the reaction acac* + CH3OH* → Hacac* + CH3O* on Mo(321), Hacac: acetylacetone (enol), acac: acetylacetonate | harmonic transition-state theory on rev-vdW-DF2 (remark: this method missed its lab check on barriers) | log10 of the site-normalized forward rate constant in s⁻¹ at unit coverages, 200 °C: 8.7 | log10 of the site-normalized forward rate constant in s⁻¹ at unit coverages, 300 °C: 9.3 | log10 of the site-normalized forward rate constant in s⁻¹ at unit coverages, 400 °C: 9.8 | log10 of the reverse rate constant in s⁻¹ at 300 °C, per site at unit coverages: 5.3
CH3C(C)C* → CH3CC* + C* on Ru(0001) | harmonic transition-state theory on RPBE//rev-vdW-DF2 | log10 of the forward rate constant in s⁻¹ at 200 °C: 4.9 | log10 of the forward rate constant in s⁻¹ at 300 °C: 6.4 | log10 of the forward rate constant in s⁻¹ at 400 °C: 7.5 | log10 of the reverse rate constant in s⁻¹ at 300 °C, per site at unit coverages: 3.6
surface reaction NH3(ads) + O(ads) → NH2(ads) + OH(ads) on Ir(111) bearing 7.8 preadsorbed O per nm², in-plane cell area 1.03 nm² | harmonic transition-state theory on rev-vdW-DF2 (remark: this method missed its lab check on clean surfaces' barriers) | log10 of the site-normalized forward rate constant in s⁻¹ at unit coverages, 200 °C: 5.7 | log10 of the site-normalized forward rate constant in s⁻¹ at unit coverages, 300 °C: 7.1 | log10 of the site-normalized forward rate constant in s⁻¹ at unit coverages, 400 °C: 8.1 | log10 of the reverse rate constant in s⁻¹ at 300 °C, per site at unit coverages: 13.1
the reaction POF3* → PF3* + O* on Rh(111) | harmonic transition-state theory on RPBE//rev-vdW-DF2 (remark: the reactant is unbound in this method, so this means little) | log10 of the forward rate constant in s⁻¹ at 200 °C: 12.1 | log10 of the forward rate constant in s⁻¹ at 300 °C: 12.3 | log10 of the forward rate constant in s⁻¹ at 400 °C: 12.4